When a substrate-free film of 10 cation layers cut parallel to (0001) from a wurtzite-type ZnO crystal (P63mc) (bare) is calculated with r2SCAN+rVV10 (remark: not checked against measurements; the relaxation didn't fully converge; includes the effect of the field from its faces' net charge), the excess stress per face along the cell's 3.23 Å edge (positive if tensile) is -3.63 N/m, the excess stress per face perpendicular to the cell's 3.23 Å edge (positive if tensile) is -3.74 N/m and the magnitude of the shear excess stress per face along the cell's 3.23 Å edge is 0.09 N/m.